| Compound | Space group | System | Theory | Ionisation energy [eV] |
|---|---|---|---|---|
| LiPH2Se2 | C2/m | (001) surface | DFT (r2SCAN) | 5.34 |